First-principles data

| formula | space group | case | method | remark | result |
|---|---|---|---|---|---|
| MgRh6Pt | C2/m | - | PET-OMat-S (machine-learned potential) | - | isotropic shear modulus μ (Hill approximation) 110.6 GPa; Young's modulus (Voigt–Reuss–Hill average) 281.6 GPa; isotropic Poisson ratio (VRH) 0.273; speed of sound (longitudinal, polycrystalline) 5.428 km s⁻¹; transverse sound velocity vt of the polycrystalline aggregate 3.035 km s⁻¹; ΘD (elastic) 412.9 K |
| Cd4HgSe2Te3 | R3m | - | PET-OMAD-S (machine-learned potential) | - | isotropic shear modulus μ (Hill approximation) 13.56 GPa; Young's modulus (Voigt–Reuss–Hill average) 36.89 GPa; elastic stiffness coefficient c11 66.91 GPa; elastic stiffness coefficient c12 34.73 GPa; elastic stiffness coefficient c13 30.20 GPa; elastic stiffness coefficient c33 71.34 GPa |
| HfMo5 | Cmmm | - | SevenNet-l3i5 (machine-learned potential) | - | isotropic shear modulus μ (Hill approximation) 28.37 GPa; Young's modulus (Voigt–Reuss–Hill average) 81.77 GPa; isotropic Poisson ratio (VRH) 0.441; speed of sound (longitudinal, polycrystalline) 4.943 km s⁻¹; transverse sound velocity vt of the polycrystalline aggregate 1.607 km s⁻¹; ΘD (elastic) 213.6 K |
| BrINa2 | P4/mmm | - | r2SCAN | - | isotropic shear modulus μ (Hill approximation) 11.39 GPa; Young's modulus (Voigt–Reuss–Hill average) 28.53 GPa; structural energy difference relative to the Imma form 5.85 meV per atom; isotropic Poisson ratio (VRH) 0.252; speed of sound (longitudinal, polycrystalline) 3.153 km s⁻¹ |
| Ba3Pd8Pt | R-3m | lattice fixed to that of Ca3PtPd8 | PET-OMAD-S (machine-learned potential) | - | isotropic shear modulus μ (Hill approximation) 52.14 GPa; Young's modulus (Voigt–Reuss–Hill average) 141.4 GPa; elastic stiffness coefficient c11 232.3 GPa; elastic stiffness coefficient c12 137.2 GPa; elastic stiffness coefficient c13 118.7 GPa; elastic stiffness coefficient c33 260.3 GPa |
| Co5Ge | P-3m1 | - | MACE-MPA-0 (machine-learned potential) | doubtful: the cell is unstable against strain in DFT | isotropic shear modulus μ (Hill approximation) 43.71 GPa; Young's modulus (Voigt–Reuss–Hill average) 122.6 GPa; elastic stiffness coefficient c11 344.1 GPa; elastic stiffness coefficient c12 173.9 GPa; elastic stiffness coefficient c13 123.4 GPa; elastic stiffness coefficient c33 360.3 GPa |
| O6SnV2 | C2/c | - | MACE-MPA-0 (machine-learned potential) | - | isotropic shear modulus μ (Hill approximation) 34.59 GPa; Young's modulus (Voigt–Reuss–Hill average) 90.85 GPa; isotropic Poisson ratio (VRH) 0.313; speed of sound (longitudinal, polycrystalline) 5.093 km s⁻¹; transverse sound velocity vt of the polycrystalline aggregate 2.655 km s⁻¹; ΘD (elastic) 387.4 K |
| FeTaTi2 | I4/mmm | - | PET-OMat-S (machine-learned potential) | - | isotropic shear modulus μ (Hill approximation) 57.05 GPa; Young's modulus (Voigt–Reuss–Hill average) 151.9 GPa; elastic stiffness coefficient c11 212.5 GPa; elastic stiffness coefficient c12 133.4 GPa; elastic stiffness coefficient c13 110.0 GPa; elastic stiffness coefficient c33 215.6 GPa |
| C4H7N3S2 | P2_1/c | - | rVV10 | - | isotropic shear modulus μ (Hill approximation) 5.83 GPa; Young's modulus (Voigt–Reuss–Hill average) 15.01 GPa; isotropic Poisson ratio (VRH) 0.287 |
| SrB2S4 | R-3 | - | r2SCAN | - | isotropic shear modulus μ (Hill approximation) 10.75 GPa; Young's modulus (Voigt–Reuss–Hill average) 28.73 GPa; elastic stiffness coefficient c11 78.64 GPa; elastic stiffness coefficient c12 37.27 GPa; elastic stiffness coefficient c13 11.89 GPa |
| ClO4Sb2Y | P4/mmm | - | SevenNet-l3i5 (machine-learned potential) | - | isotropic shear modulus μ (Hill approximation) 36.42 GPa; Young's modulus (Voigt–Reuss–Hill average) 94.12 GPa; elastic stiffness coefficient c11 173.3 GPa; elastic stiffness coefficient c12 94.34 GPa; elastic stiffness coefficient c13 30.49 GPa; elastic stiffness coefficient c33 89.29 GPa |
| Cl6GdIn | C2/c | - | MACE-MPA-0+D3(BJ) (machine-learned potential) | - | isotropic shear modulus μ (Hill approximation) 6.43 GPa; Young's modulus (Voigt–Reuss–Hill average) 15.79 GPa; isotropic Poisson ratio (VRH) 0.228 |
| Au5Pd2W | Fmmm | - | EAM (force field) | - | isotropic shear modulus μ (Hill approximation) 32.47 GPa; Young's modulus (Voigt–Reuss–Hill average) 91.48 GPa; isotropic Poisson ratio (VRH) 0.408; speed of sound (longitudinal, polycrystalline) 3.492 km s⁻¹; transverse sound velocity vt of the polycrystalline aggregate 1.374 km s⁻¹; ΘD (elastic) 181.5 K |
| CoNi3TaZr | Cc | - | EAM (force field) | - | isotropic shear modulus μ (Hill approximation) 67.57 GPa; Young's modulus (Voigt–Reuss–Hill average) 177.9 GPa; highest Gamma-point phonon wavenumber of the calculated cell 397.8 cm⁻¹; ΔE relative to the R3m configuration -0.057 meV per atom; isotropic Poisson ratio (VRH) 0.317; speed of sound (longitudinal, polycrystalline) 4.853 km s⁻¹ |
| CGeLuRu2 | Cmcm | - | PET-OMat-S (machine-learned potential) | - | isotropic shear modulus μ (Hill approximation) 50.41 GPa; Young's modulus (Voigt–Reuss–Hill average) 137.6 GPa; isotropic Poisson ratio (VRH) 0.364; speed of sound (longitudinal, polycrystalline) 4.869 km s⁻¹; transverse sound velocity vt of the polycrystalline aggregate 2.250 km s⁻¹; ΘD (elastic) 303.3 K |
| Al2HfTi2Zn2 | Cm | Cm-type order, 70% pairs of dissimilar atoms | SevenNet-0 (machine-learned potential) | - | isotropic shear modulus μ (Hill approximation) 26.22 GPa; Young's modulus (Voigt–Reuss–Hill average) 72.65 GPa; highest Gamma-point phonon wavenumber of the calculated cell 284.8 cm⁻¹; ΔE relative to the Cmmm configuration -6.671 meV per atom; isotropic Poisson ratio (VRH) 0.385; speed of sound (longitudinal, polycrystalline) 4.610 km s⁻¹ |
| Mo8Ti | I4/mmm | - | EAM (force field) | - | isotropic shear modulus μ (Hill approximation) 113.2 GPa; Young's modulus (Voigt–Reuss–Hill average) 293.4 GPa; elastic stiffness coefficient c11 392.4 GPa; elastic stiffness coefficient c12 161.9 GPa; elastic stiffness coefficient c13 158.8 GPa; elastic stiffness coefficient c33 408.9 GPa |
| TiVCrN3 | P3m1 | - | MACE-MPA-0 (machine-learned potential) | - | isotropic shear modulus μ (Hill approximation) 108.5 GPa; Young's modulus (Voigt–Reuss–Hill average) 283.5 GPa; elastic stiffness coefficient c11 371.0 GPa; elastic stiffness coefficient c12 162.3 GPa; elastic stiffness coefficient c13 188.1 GPa; elastic stiffness coefficient c33 380.7 GPa |
| S3Y2 | P2_1/m | - | MACE-MPA-0 (machine-learned potential) | - | isotropic shear modulus μ (Hill approximation) 25.99 GPa; Young's modulus (Voigt–Reuss–Hill average) 67.61 GPa; isotropic Poisson ratio (VRH) 0.301; speed of sound (longitudinal, polycrystalline) 5.010 km s⁻¹; transverse sound velocity vt of the polycrystalline aggregate 2.674 km s⁻¹; ΘD (elastic) 304.0 K |
| CoFeMn2 | Imm2 | - | MEAM (force field) | - | isotropic shear modulus μ (Hill approximation) 48.17 GPa; Young's modulus (Voigt–Reuss–Hill average) 131.8 GPa; isotropic Poisson ratio (VRH) 0.369; speed of sound (longitudinal, polycrystalline) 5.394 km s⁻¹; transverse sound velocity vt of the polycrystalline aggregate 2.460 km s⁻¹; ΘD (elastic) 363.5 K |
| Ir5Pd2W | Fmmm | - | MACE-MPA-0 (machine-learned potential) | - | isotropic shear modulus μ (Hill approximation) 160.7 GPa; Young's modulus (Voigt–Reuss–Hill average) 410.2 GPa; isotropic Poisson ratio (VRH) 0.276; speed of sound (longitudinal, polycrystalline) 5.215 km s⁻¹; transverse sound velocity vt of the polycrystalline aggregate 2.900 km s⁻¹; ΘD (elastic) 392.1 K |
| Ba2Co3O2Sb2 | I4/mmm | - | PET-OMat-S (machine-learned potential) | doubtful: it relaxed to a cell whose proportions differ from the given one's by over 8% | isotropic shear modulus μ (Hill approximation) 37.53 GPa; Young's modulus (Voigt–Reuss–Hill average) 94.95 GPa; elastic stiffness coefficient c11 112.2 GPa; elastic stiffness coefficient c12 49.14 GPa; elastic stiffness coefficient c13 48.92 GPa; elastic stiffness coefficient c33 90.88 GPa |
| ReTa4 | I4/m | - | PET-OMat-S (machine-learned potential) | - | isotropic shear modulus μ (Hill approximation) 73.29 GPa; Young's modulus (Voigt–Reuss–Hill average) 197.4 GPa; elastic stiffness coefficient c11 297.8 GPa; elastic stiffness coefficient c12 162.5 GPa; elastic stiffness coefficient c13 171.2 GPa; elastic stiffness coefficient c33 329.6 GPa |
| S3Sb2 | P2_1/m | - | SOGGA | - | isotropic shear modulus μ (Hill approximation) 16.72 GPa; Young's modulus (Voigt–Reuss–Hill average) 42.12 GPa; isotropic Poisson ratio (VRH) 0.259; speed of sound (longitudinal, polycrystalline) 3.436 km s⁻¹; transverse sound velocity vt of the polycrystalline aggregate 1.958 km s⁻¹ |
| CoGe2 | C2/m | - | PET-OMat-S (machine-learned potential) | - | isotropic shear modulus μ (Hill approximation) 56.21 GPa; Young's modulus (Voigt–Reuss–Hill average) 145.8 GPa; isotropic Poisson ratio (VRH) 0.297; speed of sound (longitudinal, polycrystalline) 5.038 km s⁻¹; transverse sound velocity vt of the polycrystalline aggregate 2.709 km s⁻¹; ΘD (elastic) 367.1 K |
| CsH4RbSr | Cmcm | lattice fixed to that of CsRbCaH4 | PET-OMat-S (machine-learned potential) | - | isotropic shear modulus μ (Hill approximation) 14.06 GPa; Young's modulus (Voigt–Reuss–Hill average) 35.29 GPa; isotropic Poisson ratio (VRH) 0.255; speed of sound (longitudinal, polycrystalline) 3.629 km s⁻¹; transverse sound velocity vt of the polycrystalline aggregate 2.083 km s⁻¹; ΘD (elastic) 243.3 K |
| YGaCl6 | Fm-3m | - | r2SCAN | - | isotropic shear modulus μ (Hill approximation) 21.47 GPa; Young's modulus (Voigt–Reuss–Hill average) 55.63 GPa; elastic stiffness coefficient c11 104.8 GPa; elastic stiffness coefficient c12 15.69 GPa; elastic stiffness coefficient c44 12.54 GPa |
| Fr2I3K | P-3m1 | P3m1-type order, 33% pairs of dissimilar atoms | PET-MAD-S 1.6+D3(BJ) (machine-learned potential) | - | isotropic shear modulus μ (Hill approximation) 5.54 GPa; Young's modulus (Voigt–Reuss–Hill average) 14.06 GPa; elastic stiffness coefficient c11 14.69 GPa; elastic stiffness coefficient c12 5.36 GPa; elastic stiffness coefficient c13 8.51 GPa; elastic stiffness coefficient c33 20.58 GPa |
| Cu2Pd3 | R-3m | - | EAM (force field) | - | isotropic shear modulus μ (Hill approximation) 42.11 GPa; Young's modulus (Voigt–Reuss–Hill average) 116.5 GPa; elastic stiffness coefficient c11 241.5 GPa; elastic stiffness coefficient c12 137.8 GPa; elastic stiffness coefficient c13 122.0 GPa; elastic stiffness coefficient c33 252.6 GPa |
| AlCaIrZr | F-43m | - | MACE-MPA-0 (machine-learned potential) | - | isotropic shear modulus μ (Hill approximation) 60.06 GPa; Young's modulus (Voigt–Reuss–Hill average) 158.6 GPa; elastic stiffness coefficient c11 206.7 GPa; elastic stiffness coefficient c12 117.7 GPa; elastic stiffness coefficient c44 73.42 GPa; isotropic Poisson ratio (VRH) 0.321 |
| CdRb4Sn2Zn | C2/m | - | MACE-MPA-0 (machine-learned potential) | - | isotropic shear modulus μ (Hill approximation) 6.02 GPa; Young's modulus (Voigt–Reuss–Hill average) 15.33 GPa; isotropic Poisson ratio (VRH) 0.273; speed of sound (longitudinal, polycrystalline) 2.255 km s⁻¹; transverse sound velocity vt of the polycrystalline aggregate 1.260 km s⁻¹; ΘD (elastic) 120.7 K |
| Cs2CuKRb2Sb2 | R-3m | - | MACE-MPA-0 (machine-learned potential) | - | isotropic shear modulus μ (Hill approximation) 4.55 GPa; Young's modulus (Voigt–Reuss–Hill average) 12.29 GPa; elastic stiffness coefficient c11 24.00 GPa; elastic stiffness coefficient c12 10.31 GPa; elastic stiffness coefficient c13 4.12 GPa; elastic stiffness coefficient c33 38.55 GPa |